DFT results

* orthorhombic GeSi3 (space group Amm2, orthorhombic), Ge_i^0 defect, under +0.75% of biaxial strain in the (11-20) plane, 32-atom cell: DFT-PBEsol largest shift of a host atom 0.173 Å
* hexagonal copper indium disulfide (space group P63/mmc, hexagonal), Vac_S^0 defect, 32-atom cell: DFT-PBEsol largest shift of a host atom 1.170 Å
* Nb4WCN4 (space group P3m1), neutral O interstitial, 40-atom cell: DFT (r2SCAN) largest shift of a host atom 0.707 Å
* tetragonal elemental iron (space group I4/mmm, tetragonal), Fe_i^0 defect, 32-atom cell: DFT-PBE (remark: doubtful) largest shift of a host atom 0.933 Å
* β-carborundum, Li_i^0 defect, 32-atom cell: DFT (r2SCAN) largest shift of a host atom 0.081 Å
* orthorhombic InGaAlAs3 (space group Imm2, orthorhombic), Li_i^0 defect, 30-atom cell: DFT (r2SCAN) largest shift of a host atom 0.076 Å
* trigonal AlBN2 (space group P3m1, trigonal), H_i^0 defect, 36-atom cell: DFT-PBEsol largest shift of a host atom 1.379 Å
* trigonal Cd2SnSe3 (space group P-3m1, trigonal), Sn_i^0 defect, 24-atom cell: DFT-PBE largest shift of a host atom 2.354 Å
* trigonal Pb6SSe3Te2 (space group P3m1, trigonal), Cu_i^0 defect, 48-atom cell: DFT-PBEsol largest shift of a host atom 0.371 Å
* WMoS2Te2 (space group P-6m2), neutral Cu interstitial, 24-atom cell: rev-vdW-DF2 largest shift of a host atom 0.111 Å
* rhombohedral manganous sulfide (space group R-3m, rhombohedral), O_i^0 defect, 28-atom cell: DFT-PBEsol largest shift of a host atom 0.683 Å
* α-silver gallate (space group R-3m, rhombohedral), O_i^0 defect, 28-atom cell: DFT-PBEsol largest shift of a host atom 0.305 Å